Computed values

amorphous Ga2O3, O vacancy holding one H (charge 0; as H on metal; the missing O was bonded to 3 Ga; nearest metals Ga at 1.5 Å, Ga at 1.7 Å, Ga at 2.7 Å, Ga at 2.8 Å and Ga at 3.4 Å) / HSE06 (remark: not checked against measurements; a learned potential made the glass) / relative energy E$_{rel}$ (zero at the mean of the two neighboring charge states, positive for a never-stable form): 0.69 eV